{"formula": "Cu₃MoNi₃Ta", "sg": "P3m1", "case": "(2,2) superlattice", "xc": "MACE-MPA-0 (machine-learned potential)", "K0 [GPa]": 177}
{"formula": "AgAuIn₂", "sg": "P2₁/c", "case": "(2,2) superlattice", "xc": "PBEsol", "DOS near EF (about ±0.4 eV) [states/eV per atom]": 0.323}
{"formula": "AsBa₂Cu", "sg": "Fm3̄m", "xc": "r2SCAN", "harmonic mean of the directional hole effective masses [m_0]": 0.312}
{"formula": "Nb₂NiRu", "sg": "Pmmm", "case": "(3,3) superlattice", "xc": "LDA", "DOS near EF (about ±0.4 eV) [states/eV per atom]": 1.026}